Computed values

Au1 Cl1 I2 Rb4 (space group P2/m, no. 10), point defect Se_Cl, site fraction 1/4
functional: HSE06 hybrid DFT
substitution energy: 3.0 eV

Al2 As2 In1 Sb1 (space group Pm, no. 6), point defect Ti_In (next to 3 As and 1 Sb), site fraction 1/4
functional: TPSS
remark: doubtful: it includes the strain energy of another functional's geometry
substitution energy: 0.1 eV

4H-Ag (space group P63/mmc), Zn substituting for Ag (site 2 of 2), 1 in 36
functional: MS1
remark: doubtful: it includes the strain energy of another functional's geometry
substitution energy: -0.3 eV

RhPtGe (space group F-43m), Co substituting for Rh, 1 in 8
functional: r2SCAN meta-GGA
substitution energy: 1.2 eV

Al2 N1 P1 (space group P-4m2, no. 115), point defect Ge_N, site fraction 1/8
functional: SevenNet-0 (machine-learned potential)
substitution energy: 2.0 eV

Co1 Si1 Ti1 (space group P31m, no. 157), point defect W_Si (next to 6 Co and 3 Ti), site fraction 1/9
functional: vdW-DF2
substitution energy: 2.3 eV

F4 Ir1 O2 Rb2 (space group C2/m, no. 12), point defect Se_O, site fraction 1/8
functional: SevenNet-l3i5 (machine-learned potential)
substitution energy: 2.1 eV

hcp Ni (space group P6_3/mmc, no. 194), point defect Pd_Ni, site fraction 1/36
functional: PET-OMat-S (machine-learned potential)
substitution energy: 0.3 eV